| compound | symmetry | system | functional | remark | result | experiment |
|---|---|---|---|---|---|---|
| 1T-TiSe2 | - | at a pressure of 3 GPa | GFN1-xTB (tight binding) | doubtful: it relaxed to a cell whose proportions differ from the given one's by over 8% | density of states within about 0.2 eV of the Fermi level 2.158 states/eV per atom; mean Fermi velocity 0.558 10⁵ m/s | - |
| GeSi6C7 | R3m | at 6 GPa | rev-vdW-DF2 | - | change in volume -4.954 % | - |
| trigonal mercury zinc sulfide HgZnS2 | P3m1 | - | HSE06@PBE | - | calculated band gap 0.96 eV | - |
| cubic Hg4Te3Se | P-43m | - | LDA | - | bulk modulus 49 GPa | - |
| rhombohedral VBGe2 | R3m | - | r²SCAN | - | density of states within about 0.2 eV of the Fermi level 0.386 states/eV per atom; mean Fermi velocity 5.602 10⁵ m/s | - |
| VNiSi | F-43m | on the lattice of TaNiSi | PBEsol | - | density of states within about 0.2 eV of the Fermi level 1.400 states/eV per atom; mean Fermi velocity 1.189 10⁵ m/s; spin polarisation near the Fermi level 87.71 %; shear modulus (Hill average) 63.49 GPa; Young's modulus (Hill average) 160.4 GPa; elastic constant C11 175.8 GPa | - |
| trigonal SnSi2Ge3 | P3m1 | - | optB88-vdW | - | calculated band gap 0.00 eV | - |
| Ni6Sn2BiSb | Pmm2 | - | PBEsol | - | energy of formation -0.13 eV/atom | - |
| tetragonal hafnium tungsten nitride Hf5WN6 | P4/mmm | - | MACE-MPA-0 (machine-learned potential) | without LO-TO splitting | top optical phonon 484 cm-1 | - |
| β-Sn3N4 | P63/m | - | PET-OMAD-S+D3(BJ) (machine-learned potential) | - | elastic constant C11 143.1 GPa; elastic constant C12 111.8 GPa; elastic constant C13 72.31 GPa; elastic constant C33 253.1 GPa; elastic constant C44 -14.20 GPa | - |
| B27 TiSi | - | (001) plane strained biaxially by +2.25% | PET-MAD-S 1.6 (machine-learned potential) | - | volume 15.3 Å³/atom | - |
| zinc-blende GaAs | F-43m | +3% biaxial strain in the (001) plane, other dimensions held | GW (G₀W₀@PBEsol) | - | calculated band gap 0.00 eV | unstrained GaAs (zincblende, F-43m): band gap = 1.43 eV |